Computed values

crystal, symmetry, system, theory, V/N [Å3/atom]
Ge1 S5 Sb2 Sn1, No. 160, -, rev-vdW-DF2, 24.0
As1 In5 P4, No. 82, under 6 GPa pressure, PET-OMAD-S+D3(BJ) (machine-learned potential), 23.4